{"compound": "wurtzite ZnO", "space_group": "#186", "system": "In–N defect pair (InZn–NO), charge +1, spin 1/2, about C1 symmetry, nucleus: Zn with 3 O at 1.93 to 1.96 Å and 1 N at 2.12 Å, 2.12 Å from the atom with the most spin", "method": "PBEsol on HSE06 geometries", "remark": "the isotropic part lacks core polarization", "isotropic hyperfine coupling constant of ⁶⁷Zn [MHz]": -15.2, "⁶⁷Zn anisotropic hyperfine constant b (A∥ = a + 2b) [MHz]": 7.89}
{"compound": "InGaZnO₄", "space_group": "#10", "system": "Li–Zn defect pair (LiZn–ZnGa), Ga and Zn ordered in rows, charge -1, spin 1/2, about C1 symmetry, nucleus: Zn with 5 O at 1.98 to 2.24 Å, part of the defect, 2.01 Å from the atom with the most spin", "method": "r2SCAN on HSE06 geometries", "remark": "the isotropic part lacks core polarization", "isotropic hyperfine coupling constant of ⁶⁷Zn [MHz]": -15.6, "⁶⁷Zn anisotropic hyperfine constant b (A∥ = a + 2b) [MHz]": -0.84}